Simulation summary

| formula | symmetry | method | average volume per atom [Å³ per atom] |
|---|---|---|---|
| MgRuRhSn | F-43m | DFT-r2SCAN | 15.4 |
| RbNa2AcCl6 | R3 | r²SCAN+rVV10 | 29.4 |